DFT results

Q: What does PBE give for NaMgSb in #129 (remark: doubtful: it includes the strain energy of another functional's geometry)?
A: The formation energy is -0.52 eV per atom.

Task: estimate the PBEsol result for BaAl$_2$Ga$_2$ in #35 (m/n superlattice, m = 2, n = 2) (remark: doubtful: differences from other cells or methods may come from unequal k-meshes, smearings or other settings).
Answer: average DOS within approximately ±0.4 eV of the Fermi level 0.274 states/eV per atom